Simulation summary

WNbTe4 (space group Pmn2_1), freestanding sheet, 1-layer-thick film / PBE+D3(BJ) / cleaving energy: 0.65 J/m2
GeSiCSn (space group Pmn21), neutral Sn vacancy, 32-atom cell / PBE+D3(BJ) (remark: doubtful) / total spin moment m_s of the cell: 0.114 μ_B / largest on-site spin moment: 0.055 μ_B
HfTe2 (space group Fd-3m), indium-on-hafnium substitution, substituted fraction x = 1/16 / r2SCAN meta-GGA / lattice parameter a: 11.56 Å / average distance from the impurity site to the 6 nearest atoms: 2.992 Å / ΔV_atom/V_atom: 0.687 %
BiSnSbTe4 (space group R3m), freestanding sheet, 1-layer-thick film / HSE03 (remark: doubtful) / ionization potential (IP): 5.17 eV
beta-TeO3(11-20), 10.1 Å thick layer / DFT (PBE) / calculated E_g^dir: 0.295 eV
Co2Hf (space group Fd-3m), platinum-on-cobalt substitution, substituted fraction x = 1/16 / DFT (PBEsol) (remark: doubtful) / spin polarization P close to the Fermi level: -17.27 % / total spin moment m_s of the cell: 5.316 μ_B / largest on-site spin moment: 0.423 μ_B
ordered Ge0.75Sn0.25(10-10) (space group P-3m1), 10.8 Å layer with hydrogen surface passivation / PBE+D3(BJ) / ionization potential (IP): 4.36 eV
MgBC (space group P-6m2) / PBE+D3(BJ) / average DOS within approximately ±0.2 eV of the Fermi level: 0.162 states/eV per atom / mean Fermi speed: 11.82 10⁵ m/s
B2 CuPd(110), 8.5 Å thick layer / MACE-MPA-0 (machine-learned potential) / γ_surf: 1.35 J/m2
SnZnMgO4 (space group Imma) / r2SCAN+D3(BJ)-ATM / calculated band-gap energy: 1.60 eV
monoclinic HfO2(001), 7.8 Å thick layer / HSEsol (remark: doubtful: the cells may differ in a second way, such as a distortion that only some of them made, so their differences needn't come from the stated change) / ionization potential (IP): 8.38 eV
beta-GaTe, germanium-on-gallium substitution, substituted fraction x = 1/16 / PBE+D3(BJ) / lattice parameter a: 4.080 Å / c-axis lattice parameter: 16.64 Å / average distance from the impurity site to the 4 nearest atoms: 2.691 Å / ΔV_atom/V_atom: 0.090 %
ordered Sn0.2Si0.3Ge0.5 (space group Cm), antimony-on-tin substitution (site 1 of 2), substituted fraction x = 1/6 / DFT (PBE) / lattice parameter a: 13.69 Å / b-axis length: 4.161 Å / c-axis lattice parameter: 10.15 Å / average distance from the impurity site to the 4 nearest atoms: 2.695 Å / ΔV_atom/V_atom: 1.606 %
epsilon-Ti2N / DFT (PBEsol) / average DOS within approximately ±0.4 eV of the Fermi level: 0.521 states/eV per atom
SnSe2, freestanding sheet / HSE03 / calculated maximum bandgap in the neighbourhood of the Fermi energy: 1.257 eV / calculated energy of the lowest unoccupied state relative to the highest occupied state: 1.257 eV
Mg3Pb2SnSe6 (space group C2/m) / DFT (PBE) / atomic volume: 25.1 Å3/atom
C11b MoSi2(001), 3.9 Å thick layer / DFT (PBE) (remark: doubtful: it includes the strain energy of another functional's geometry) / γ_surf: 2.31 J/m2
MoIrO5(010) (space group Amm2), 5.9 Å thick layer / DFT (PBE) / mean nearest-neighbour (NN) spacing: 1.892 Å / film thickness (nucleus to nucleus): 4.865 Å / minimum distance between any two atoms: 1.826 Å
SnSi4Ge5 (space group Cm), neutral Si vacancy (site 2 of 4), 30-atom cell / GFN1-xTB (tight binding) / average DOS within approximately ±0.4 eV of the Fermi level: 0.355 states/eV per atom
rock salt MgS, arsenic-on-sulfur substitution, substituted fraction x = 1/27 / PBE+D3 / total spin moment m_s of the cell: 1 μ_B / largest on-site spin moment: 0.637 μ_B
RuMgN2(11-20) (space group R3m), 8.2 Å thick layer / DFT (PBEsol) (remark: doubtful: it includes the strain energy of another functional's geometry) / γ_surf: 0.71 J/m2
ordered Sn0.5Si0.5 (space group F-43m) / DFT (PBEsol) (remark: doubtful: it includes the strain energy of another functional's geometry) / mixing energy relative to Si and Sn in the Fd-3m structure: 140.1 meV per atom
TaNbO5 (space group P21/m), neutral O vacancy (site 3 of 4), 28-atom cell, from the pure elements / MACE-MPA-0 (machine-learned potential) (remark: doubtful) / ΔE_f: 5.35 eV
Cu3Au-type InNi3(111), 6.5 Å thick layer / DFT (PBE) / γ_surf: 1.27 J/m2